Simulation summary

| Crystal | System | Theory | Remark | Result |
|---|---|---|---|---|
| amorphous SiO₂ surface bearing 4.1 OH groups per nm² | reaction [C5H15N2Si]* + Ru(tmm)(CO)3 → [C5H15N2Si]Ru(tmm)(CO)2* + CO (Ru(tmm)(CO)3 = tricarbonyl(trimethylenemethane)ruthenium) at a full inhibitor layer of tris(dimethylamino)(methyl)silane (bound by SiMe(NMe2)3 + H* → SiC5H15N2* + C2H7N; 1.4 per nm²), less one molecule per cell,, 1.45 nm² periodic slab model | optB88-vdW//r²SCAN+rVV10 | not checked against measurements; one patch of a glass that a learned potential made; the slab has a lower form | reaction energy from the separated reactants to the adsorbed products 0.56 eV; overall energy change of reaction from isolated reactants to isolated products 0.91 eV |
| CH₃CH(CH₃)NCHCNC(CH₂)CH₃(ads) → CH₃CH(CH₂)NCHCNC(CH₂)CH₃(ads) + H(ads) on Ni-terminated δ-Ni₂Si(100) (axes b < a < c) | - | RPBE//rev-vdW-DF2 | not checked against measurements | Δ_rE for separately adsorbed species 1.05 eV |